{"compound": "In2GaP3", "space_group": "I-4m2, #119", "system": "(100) surface, thickness t = 4.0 Å", "method": "PBEsol", "average nearest-neighbor distance ⟨dNN⟩ [Å]": 2.397, "z_max − z_min of the slab's atomic positions [Å]": 2.656, "smallest interatomic separation [Å]": 2.288}
{"compound": "Hf3C2N", "space_group": "C2/m, #12", "method": "PET-MAD-S 1.6 (machine-learned potential)", "E_f [eV atom⁻¹]": -1.46}
{"compound": "WPt", "space_group": "Pmma, #51", "method": "PBE", "average volume per atom [Å3/atom]": 15.5}
{"compound": "Sn2Ge3S2Te3", "space_group": "Cm, #8", "system": "(010) surface, thickness t = 4.1 Å", "method": "PBEsol", "average nearest-neighbor distance ⟨dNN⟩ [Å]": 2.635, "z_max − z_min of the slab's atomic positions [Å]": 2.343, "smallest interatomic separation [Å]": 2.380}
{"compound": "ordered Mg0.5Zn0.5F2", "space_group": "Cmmm, #65", "system": "(100) surface, thickness t = 13.4 Å", "method": "PBE0@PBE", "calculated direct band gap [eV]": 7.510}
{"compound": "Pb2Sn4Se3Te3", "space_group": "P2/m, #10", "system": "bismuth replacing tin (site 2 of 2), 1 of 8 replaced", "method": "PET-OMAD-S (machine-learned potential)", "substitutional energy [eV]": 0.38}
{"compound": "SnSi4C5", "space_group": "I-4", "system": "neutral Si vacancy, 30-atom cell, from the pure elements", "method": "LDA", "remark": "doubtful: it includes the strain energy of another functional's geometry", "ΔEf [eV]": 8.49}
{"compound": "CsLi2Cl3", "space_group": "Cmcm", "method": "PBEsol", "E_f [eV atom⁻¹]": -1.91}
{"compound": "ordered Cd0.5Hg0.5S", "space_group": "P3m1, #156", "system": "(11-20) surface, thickness t = 8.3 Å", "method": "PBEsol", "specific surface energy [J m-2]": 0.29}
{"compound": "GaAlO3", "space_group": "Pmn2_1, #31", "system": "(100) surface, thickness t = 7.7 Å", "method": "PBE", "remark": "doubtful: the cells may differ in a second way, such as a distortion that only some of them made, so their differences needn't come from the stated change", "ionization energy [eV]": 6.62}
{"compound": "CuInTe2 (copper indium telluride)", "space_group": "I-42d, #122", "method": "PET-OMat-S (machine-learned potential)", "E_f [eV atom⁻¹]": -0.28, "experimental value": "formation enthalpy -107.1 kJ/mol"}
{"compound": "perovskite barium zirconium sulfide", "system": "(100) surface, thickness t = 14.2 Å", "method": "PBEsol", "specific surface energy [J m-2]": 0.58}
{"compound": "testibiopalladite (PdSbTe)", "system": "(001) surface, thickness t = 10.0 Å", "method": "LDA", "average DOS within approximately ±0.2 eV of the Fermi level [states/eV per atom]": 0.428}
{"compound": "Al (aluminum)", "system": "(110) surface, thickness t = 12.8 Å", "method": "rSCAN", "remark": "doubtful", "average DOS within approximately ±0.2 eV of the Fermi level [states/eV per atom]": 0.400}
{"compound": "Na2SO4", "space_group": "Cmcm", "system": "neutral O vacancy (3-fold site), 28-atom cell, from the pure elements", "method": "RPBE", "remark": "doubtful: it includes the strain energy of another functional's geometry", "ΔEf [eV]": 2.49}
{"compound": "KCrP2S7", "space_group": "C2, #5", "method": "HSE03", "maximum spin magnetic moment on a single atom [μB]": 2.812}
{"compound": "Sn3CSi8", "space_group": "Cm, #8", "method": "PET-OMAD-S (machine-learned potential)", "G_Hill [GPa]": 42.53, "E_VRH [GPa]": 108.7, "highest phonon frequency at q = 0 for the cell used in the calculation [cm^-1]": 683.0, "excess enthalpy over a mechanical mixture of Cm SnSi2 and Cm CSi2 [meV atom⁻¹]": 20.50, "VRH Poisson's ratio": 0.278, "polycrystalline longitudinal sound velocity [km/s]": 5.947}
{"compound": "Ga2AsSb", "system": "(11-20) film, about 8 Å thick ({110} on the underlying cubic axes), with N for the outermost As", "method": "PBEsol", "average nearest-neighbor distance ⟨dNN⟩ [Å]": 2.229, "separation of the outermost nuclei along the surface normal [Å]": 6.804, "substituent–host nearest-neighbor distance in the film [Å]": 1.909}
{"compound": "MoPt2", "system": "thin (001)-oriented layer, thickness ≈ 12 Å, Pd substituted for the outermost Pt", "method": "PBEsol", "calculated band gap [eV]": 0.00}
{"compound": "CuInAl4S8", "space_group": "R3m", "system": "neutral S vacancy (next to 4 Al), 28-atom cell", "method": "PBE", "calculated maximum gap around the Fermi energy [eV]": 0.281, "calculated energy separation between the highest filled and lowest empty states [eV]": 0.281}
{"compound": "corundum-type gallia", "system": "(0001) surface, thickness t = 4.5 Å", "method": "PBE", "ionization energy [eV]": 6.15}
{"compound": "WMoIrCu5", "space_group": "Amm2", "method": "MS2", "remark": "doubtful: it includes the strain energy of another functional's geometry", "E_f [eV atom⁻¹]": 0.24}
{"compound": "CoP (cobalt monophosphide)", "space_group": "Pnma, #62", "system": "(001) surface, thickness t = 10.9 Å", "method": "PBEsol", "specific surface energy [J m-2]": 1.79}
{"compound": "Sc2VN3", "space_group": "P-3m1", "system": "Ti substituting for V, 1 in 4", "method": "LDA", "unit cell dimension a [Å]": 3.037, "c [Å]": 7.467, "⟨d⟩ from the doped site to its 6 NNs [Å]": 2.096, "relative change in volume per atom [%]": 0.946}